formula  space group  method  remark  excess enthalpy over a mechanical mixture of Pa-3 GeN2 and Pa-3 GeP2 [meV per atom]
Ge2PN3  P21, #4  PBEsol  doubtful: the cell and its end members may not have kept one structure  183.8